crystal; symmetry; method; remark; directionally averaged hole effective mass (harmonic mean) [mₑ]
cubic barium titanium oxide; Pm-3m; WC; doubtful; 1.101